r2SCAN predicts that HgTa2PS2 (space group P-6m2) has a formation energy of -0.9 eV/atom.